Calculated properties

formula; symmetry; method; remark; result
PbHClF2; P21/m, No. 11; r2SCAN; -; E_form -1.88 eV per atom
Cs4CdNi3F12; R-3m, No. 166; r2SCAN+U; -; mh* (ab plane) 50 m_e
C22H16O2; Pc, No. 7; r2SCAN+rVV10; -; "electron density-of-states effective mass 5.7 m_e; effective conduction band density of states (300 K) 3.4e+20 cm^-3; splitting between the lowest and second-lowest conduction bands 0.02 eV; mh* 2.2 m_e; valence band DOS mass 2.4 m_e; 300 K effective density of valence-band states NV 9.5e+19 cm^-3"
RhPdPtSn; Pmmm, No. 47; r2SCAN; -; "shear modulus 70.8 GPa; Young's modulus E 190 GPa; Poisson ratio (ν) 0.34; ρ_calc 13.8 g/cm³; bulk modulus 203 GPa; universal anisotropic index 0.19"
BaSrGe3; Cmcm, No. 63; r2SCAN; metallic, and in good metals electrons carry most of the heat; "Pugh's ratio B/G 1.90; longitudinal wave velocity 3.55 km s⁻¹; S-wave velocity VS 1.97 km s⁻¹; average sound velocity 2.20 km s⁻¹; Debye temperature θD 214 K; lower limit of lattice thermal conductivity 0.45 W m⁻¹ K⁻¹"
Y3CuIn3Ge2; P-62m, No. 189; r2SCAN; -; "Vzz(In) -7.42 ×10²¹ V/m²; ηQ(In) 0.44; magnitude of e²qQ/h at the In site 139 MHz; highest zero-field quadrupole resonance frequency of the In nuclei 22.7 MHz; Vzz(Ge) -10.4 ×10²¹ V/m²; ηQ(Ge) 0.00"
CeScI4; P2/m, No. 10; r2SCAN+rVV10; -; average volume per atom 37.3 Å^3/atom
Cs3Sr2UO6; C2/m; r2SCAN+U; -; magnetic polarization J 0.048 T